{"compound": "nickel monosilicide (NiSi)", "space_group": "Pnma", "system": "Cl_{i}, Cl on the Si site with the host atom pushed off it, p(HCl) = p(H2) = 1 bar, assuming no compound formation", "method": "PBEsol on rescaled r2SCAN geometries", "remark": "not checked against measurements; the small cell strains the interstitial, raising its energy", "log10 of the solubility in Cl atoms per host atom (100 °C)": -79.0, "log10 of the solubility in Cl atoms per host atom (400 °C)": -46.0, "log10 of the solubility in Cl atoms per host atom (800 °C)": -30.5}
{"compound": "the asymmetric 45.0° grain boundary (4 -4 1)/(-1 -14 10) (Σ99) in fcc Rh", "method": "r2SCAN", "excess volume per area [Å]": 0.31, "shortest Rh-Rh distance [Å]": 2.42}
{"compound": "polar Pca2₁ ZrO2 containing Bi on 6.25% of cation sites together with compensating O-site vacancies on 1.56% of O sites", "system": "mechanically free, single SQS configuration Zr30Bi2O63, uniform polarization flip, spacer layers turn polar and polar layers turn into spacers", "method": "r2SCAN+rVV10", "remark": "this method missed its lab check; real films switch at far lower fields", "intrinsic coercive field from the path's steepest slope (forward) [MV/cm]": 9.7, "intrinsic coercive field from the path's steepest slope (backward) [MV/cm]": 4.5}
{"compound": "isolated system of one neutral sulfur atom and one neutral iron atom", "system": "lowest electronic state found, relative to the separated-atom limit", "method": "scalar-relativistic LDA", "remark": "not checked against measurements", "interaction energy (1.1 Å apart) [eV]": 31.90, "interaction energy (1.2 Å apart) [eV]": 18.26, "interaction energy (1.3 Å apart) [eV]": 9.532, "interaction energy (1.4 Å apart) [eV]": 3.748, "interaction energy (1.5 Å apart) [eV]": -0.077, "interaction energy (1.6 Å apart) [eV]": -2.564}
{"compound": "clean Co(0001)", "system": "surface Co atom (bonded to 9 Co, and to 2 C of the adsorbate; 0.1 Å above the adsorbate-free surface's top heavy atom; one of 2 alike) beside reacted MgCp2 (split into C5H5Mg (on Co) and C5H5 (on Co)), at a coverage of 1.19/nm²", "method": "r2SCAN ΔSCF on r2SCAN+rVV10 geometries", "remark": "its lab check passed, but had no case like this; its calibration, in a metal, may not carry over; other products may be lower; about the mean of a spin-split line", "core-level Co 2p3/2 binding energy (from the Fermi level, calibrated to one measured line) [eV]": 778.28}
{"compound": "amorphous InGaZnO4", "system": "24 Ga atoms, defect-free, quenched sample 8", "method": "r2SCAN", "remark": "not checked against measurements; a learned potential made the glass", "standard deviation over atoms of the initial-state Ga 1s shift [eV]": 0.28, "lowest initial-state Ga 1s binding-energy shift (relative to their mean) [eV]": -0.55, "highest initial-state Ga 1s binding-energy shift (relative to their mean) [eV]": 0.49}
{"compound": "a vacancy of Se beside a vacancy of Se in the same plane in free-standing monolayer 1T-HfSe2", "method": "rev-vdW-DF2", "remark": "a shallow level, mostly set by the cell's size; depends on the cell's size; an unsure charge correction; such values missed their lab check", "transition level above valence band (+2/+1) [eV]": 0.10, "transition level below conduction band (+2/+1) [eV]": 0.47, "transition level relative to the vacuum level (+2/+1) [eV]": -5.60}
{"compound": "non-crystalline SiO2 with 4.1 surface OH groups per square nanometer", "system": "reaction O-H* + HfCp(NMe2)3 → O-Hf(C5H5)(NMe2)2* + HNMe2 (HfCp(NMe2)3 = (cyclopentadienyl)tris(dimethylamido)hafnium) at a full inhibitor layer of butyl(dimethylamino)dimethylsilane (bound by SiMe2(nBu)(NMe2) + H* → SiC6H15* + C2H7N; 2.1 per nm²), lateral cell area 1.45 nm², under 10 Pa of gas", "method": "transition-state theory on rev-vdW-DF2//r2SCAN+rVV10", "remark": "not checked against measurements; an unconfirmed saddle; one patch of a glass that a learned potential made; the slab has a lower form; with estimated vibrations", "Arrhenius activation energy of the reaction from the adsorbed state (250 °C) [eV]": 1.02, "log10 of the rate constant of the reaction from the adsorbed state in s⁻¹ (250 °C)": 1.0, "log10 of the reaction probability per collision (250 °C)": -12.9}